Simulation summary

| Compound | System | Method | Remark | log10 of the uptake selectivity for W(110) over SiO2 (ratio of rates) at 150 °C | log10 of the uptake selectivity for W(110) over SiO2 (ratio of rates) at 350 °C |
|---|---|---|---|---|---|
| bare W(110) surface relative to amorphous SiO2 with 4.1 OH nm⁻² | initial uptake of (cyclopentadienyl)tris(dimethylamido)hafnium after the inhibitor C6H6 (100 Pa; a layer with a one-molecule gap in each cell wherever it stays), precursor supplied at 10 Pa | transition-state theory on r²SCAN+rVV10 (no better than guessing on published processes) | this method missed its lab check on sticking probabilities; first steps on ideal surfaces, not a film's selectivity; one patch of a glass that a learned potential made; the slab has a lower form; this approach missed its lab check on selectivity; uptake on W(110) is rough | 0.0 | -4.0 |